compound  space group  system  theory  remark  WF [eV]
orthorhombic ScPdP(001)  No. 62  11.2 Å thick film  TASK  -  2.29
hexagonal Pt5Al(10-10)  No. 189  16.6 Å thick film  HSE12  -  5.26
Sc2SiS  -  (11-20)-oriented film, approx. thickness: 7 Å, orientation: {110} (parent cubic basis)  mTASK  -  3.44
tetragonal Mg8La(110)  No. 139  20.3 Å thick film  mBEEF  -  3.48
cubic RuRhZnSn(110)  No. 216  8.7 Å thick film  HISS+SOC  -  4.74
NbCo3Al2  P4/mmm  (110) surface, 7.8 Å film  DFT-r2SCAN  -  4.58
tetragonal MnGa3(100)  No. 136  9.2 Å thick film  DFT-r2SCAN  doubtful  3.95
AgZnGa  -  (11-20) film, about 9 Å thick  DFT-HSE06  -  4.30
trigonal CaScPt2Ga2(11-20)  No. 164  8.7 Å thick film  HSE12s  -  3.83
tetragonal RuNi2Al3(101)  No. 123  5.6 Å thick film  rMS-RPBEl  -  4.31
CoNi2  -  (0001) film, about 12 Å thick ({111} on the underlying cubic axes), with Pt for the outermost Ni  DFT (LDA)  -  5.57
monoclinic Zr2TiRuN4(010)  No. 11  8.0 Å thick film  DFT-PBEsol  -  3.47
rhombohedral Ti2WMoC4(11-20)  No. 160  7.6 Å thick film  DFT (LDA)  -  4.15
tetragonal Mg4Sc3Ag(110)  No. 123  9.8 Å thick film  DFT-HSE06  -  3.81
trigonal TaMo5(11-20)  No. 164  8.9 Å thick film  r2SCAN+SOC  -  4.61
AuSn3Sb  P21/c  (001) surface, 17.8 Å film  BEEF-vdW  -  4.29
SbSe2  -  neutral Se vacancy in a sheet, 48-atom cell  HISS  doubtful: this k-mesh is coarse for a metal  5.54
tetragonal ScRhCuSi2(100)  No. 119  5.7 Å thick film  DFT-r2SCAN  -  4.42
rhombohedral Sc4Pd2AgIn(10-10)  No. 166  4.1 Å thick film  DFT-r2SCAN  -  3.32
monoclinic CoNi2Au3Sn6(100)  No. 12  19.0 Å thick film  DFT-HSE06  -  4.60
triclinic La8CuSn2(010)  No. 2  6.4 Å thick film  DFT-r2SCAN  -  3.23
orthorhombic TaNb2Si6(001)  No. 21  13.1 Å thick film  DFT-r2SCAN  -  4.07
orthorhombic MgOsO4(010)  No. 65  13.0 Å thick film  DFT-PBEsol  -  5.69
hexagonal GdPdSb(10-10)  No. 186  3.9 Å thick film  DFT-HSE06  -  4.60
tetragonal Rh8Ni(110)  No. 139  5.6 Å thick film  DFT-r2SCAN  -  4.97
ZrSn2Se6  -  substitutional P on the Se site in a sheet, sublattice concentration 1/24  DFT-r2SCAN  -  5.98
tetragonal Fe2Pd3Au(110)  No. 123  3.9 Å thick film  DFT-HSE06  -  4.77
Hf4AlC2Se  P-6m2  (11-20) surface, 8.3 Å film  HISS  -  3.44
monoclinic Y5S6(010)  No. 12  5.8 Å thick film  DFT-PBEsol  -  3.00
TiFe2Ga  Fm-3m  (110) surface, 4.1 Å film  DFT-PBEsol  doubtful  4.18
TiPd7Cu4  P-3m1  (10-10) surface, 11.1 Å film  BEEF-vdW  doubtful: the cell's symmetry or starting geometry may have kept it from a lower structure  4.96
Heusler MgPd2Sb(110)  -  4.6 Å thick film  DFT-HSE06  -  4.05